{"formula": "AlPGeS", "sg": "P3m1", "xc": "DFT-LDA", "enthalpy of formation [eV/atom]": -0.49}
{"formula": "BeZnS2", "sg": "P-4m2", "case": "-1.5% biaxial strain in the (001) plane", "xc": "PET-OMat-S (machine-learned potential)", "volume per atom [Å³/atom]": 16.9}
{"formula": "Rb₂VF₄", "sg": "I4/mmm", "case": "-1% biaxial strain in the (001) plane", "xc": "HSE06 hybrid DFT", "net magnetic moment μ [μ_B/atom]": 0.00}
{"formula": "Dy₂Ni₂Te", "sg": "P6̄m2", "xc": "PET-OMat-S (machine-learned potential)", "softest optical mode frequency at q = 0 (negative if unstable) [1/cm]": 69.14}
{"formula": "Ba₆NaCd₂In₃", "sg": "Immm", "case": "+2% biaxial strain in the (010) plane, other dimensions held", "xc": "GGA-PBEsol", "D(E) averaged from about 0.4 eV below to about 0.4 eV above EF [states/eV per atom]": 0.821, "E_strained − E_unstrained [meV per atom]": 4.748, "mean in-plane stress (negative in compression) [GPa]": 0.941}
{"formula": "Hg₃Zn₂Se₅", "sg": "Imm2", "xc": "r2SCAN+D4", "volume per atom [Å³/atom]": 26.3}
{"formula": "In₅NP₄", "sg": "I4̄", "xc": "GFN1-xTB (tight binding)", "c44 [GPa]": 33.10, "νH": 0.328, "Vickers hardness (empirical model) [GPa]": 3.920, "longitudinal sound speed in the polycrystalline material [km s⁻¹]": 4.584, "polycrystalline transverse sound velocity [km s⁻¹]": 2.320, "ΘD (elastic) [K]": 266.5}
{"formula": "Cs5CuO2Te", "sg": "P4/mmm", "case": "at 1.5 GPa", "xc": "r2SCAN meta-GGA", "remark": "without LO-TO splitting", "highest phonon wavenumber at q = 0 (without LO–TO splitting) [1/cm]": 634}
{"formula": "TaRhAuMn", "sg": "I4̄m2", "xc": "r2SCAN meta-GGA", "volume per atom [Å³/atom]": 15.4}
{"formula": "ZrTaSnS6", "sg": "P3m1", "xc": "TM", "D(E) averaged from about 0.2 eV below to about 0.2 eV above EF [states/eV per atom]": 0.288}
{"formula": "CsRbNa₂Ti₂O₆", "sg": "Amm2", "xc": "r2SCAN+D3(BJ)", "volume per atom [Å³/atom]": 15.1}
{"formula": "VFePtPd", "sg": "I-4m2", "xc": "mBEEF", "remark": "doubtful", "net magnetic moment μ [μ_B/atom]": 0.29}
{"formula": "BaScS2F", "sg": "P4/mmm", "xc": "GGA-PBEsol", "total (electronic + ionic) dielectric constant": 25.4}
{"formula": "LaY₂NC₂", "sg": "P3̄m1", "case": "+2% biaxial strain in the (0001) plane, other dimensions held", "xc": "PET-OMAD-S (machine-learned potential)", "softest optical mode frequency at q = 0 (negative if unstable) [1/cm]": 78.66}
{"formula": "LaLu₃S₄TeSe", "sg": "P1", "xc": "r2SCAN meta-GGA", "maximum zone-centre vibrational frequency of the computational cell [1/cm]": 331.7, "alloy formation enthalpy from the C2/m parent compounds Lu₄S₄TeSe and La₄S₄TeSe [meV per atom]": 23.34}
{"formula": "TiAg3", "sg": "P63/mmc", "xc": "GGA-PBEsol", "c13 [GPa]": 79.57, "c33 [GPa]": 220.8, "c44 [GPa]": 42.25, "maximum zone-centre vibrational frequency of the computational cell [1/cm]": 209.6, "largest single-site spin moment (m_max) [μB]": 0.665, "ΔE_mix vs. P63/mmc Ti and P63/mmc Ag [meV per atom]": 97.48}
{"formula": "Ca2CuO3", "sg": "Immm", "xc": "vdW-DF-cx", "D(E) averaged from about 0.2 eV below to about 0.2 eV above EF [states/eV per atom]": 0.120}
{"formula": "Ga₂S₂Te", "sg": "I4₁md", "xc": "r2SCAN meta-GGA", "lattice constant a [Å]": 7.139, "c lattice constant [Å]": 10.23, "mass density [g/cm3]": 4.220, "⟨dNN⟩ [Å]": 2.350}
{"formula": "CsYZnSe3", "sg": "Cmcm", "xc": "GGA-PBEsol", "softest optical mode frequency at q = 0 (negative if unstable) [1/cm]": 32.98, "directionally averaged lattice thermal conductivity κL at 300 K [W/(m K)]": 1.201, "κl,avg (300 K, no isotope scattering) [W/(m K)]": 1.212}
{"formula": "ScAu₄Sn", "sg": "F4̄3m", "xc": "LDA (VWN)", "theoretical VBM–CBM gap [eV]": 0.00}
{"formula": "Ti2Ag", "sg": "I4/mmm", "case": "-1.5% uniaxial strain along [001]", "xc": "TM", "D(E) averaged from about 0.2 eV below to about 0.2 eV above EF [states/eV per atom]": 0.560, "mean Fermi velocity ⟨vF⟩ [10⁵ m/s]": 3.706}
{"formula": "KInF2Cl2", "sg": "P4/mmm", "xc": "RS-DDH", "threshold energy for strong absorption (10 per micrometer) [eV]": 7.657, "reflectance at 589 nm [%]": 3.958, "real refractive index (589 nm)": 1.497, "extinction coefficient k at 589 nm": 0.000, "real refractive index (193 nm)": 1.639, "extinction coefficient k at 193 nm": 0.000}
{"formula": "PdSn", "sg": "Cmcm", "xc": "HSE06 hybrid DFT", "softest optical mode frequency at q = 0 (negative if unstable) [1/cm]": 64.69}
{"formula": "KRbMg2Ag2Te4", "sg": "C222", "xc": "PBEsol+D3(BJ)", "remark": "doubtful", "directionally averaged hole effective mass (harmonic mean) [m_0]": 0.781}
{"formula": "SnSbAs₂", "sg": "Cm", "xc": "GGA-PBEsol", "enthalpy of formation [eV/atom]": -0.03}
{"formula": "Ga₃NAs₂", "sg": "P3m1", "xc": "r2SCAN meta-GGA", "volume per atom [Å³/atom]": 18.8}
{"formula": "Al2In2AsBi3", "sg": "Pmm2", "xc": "HISS", "alloy formation enthalpy from the Pmm2 parent compounds Al₄AsBi₃ and In₄AsBi₃ [meV per atom]": 9.669}
{"formula": "2H-WS2", "sg": "P63/mmc", "case": "-0.75% biaxial strain in the (0001) plane", "xc": "MACE-MPA-0+D3(BJ) (machine-learned potential)", "E_strained − E_unstrained [meV per atom]": 2.062, "mean in-plane stress (negative in compression) [GPa]": -2.506}
{"formula": "Zn₂SnSiSbAs₃", "sg": "P1", "xc": "SevenNet-l3i5 (machine-learned potential)", "isotropic shear modulus μ (Hill approximation) [GPa]": 18.12, "modulus of elasticity (Hill average) [GPa]": 48.84, "νH": 0.348, "longitudinal sound speed in the polycrystalline material [km s⁻¹]": 3.932, "polycrystalline transverse sound velocity [km s⁻¹]": 1.900, "ΘD (elastic) [K]": 215.2}
{"formula": "TiTaWAl", "sg": "F4̄3m", "xc": "PET-MAD-S 1.6 (machine-learned potential)", "enthalpy of formation [eV/atom]": -0.16}
{"formula": "RbH₂I", "sg": "Pmmn", "xc": "r2SCAN meta-GGA", "remark": "doubtful: two programs disagree under PBEsol", "softest optical mode frequency at q = 0 (negative if unstable) [1/cm]": -143.3}
{"formula": "ReMo₂S₃Se₂Te", "sg": "Cm", "xc": "DFT-LDA", "remark": "doubtful: the cell and its end members may not have kept one structure", "alloy formation enthalpy from the Cm parent compounds Mo₃S₃Se₂Te and Re₃S₃Se₂Te [meV per atom]": 21.69}